Calculated properties

trigonal C1 Cr1 N1 W1(11-20) slab (space group P3m1, #156), film 5.6 angstroms in thickness by PBEsol => vacuum work function 4.7 eV